Simulation summary

crystal	case	functional	remark	energy difference between polarization states (up minus down) [J/m^2]
a shorted capacitor of polar (Pca21) Hf0.5Zr0.5O2 (001) between Ti-ended TiN(111) electrodes	8 cation planes thick, ordered alloy, rock-salt TiN strained to fit the film, abrupt single-domain model, polarization counted from cubic fluorite, with Sc in place of all the outermost cations and 1/2 O removed for each outermost cation at its top interface	LDA on r2SCAN+rVV10 geometries	not checked against measurements	-0.49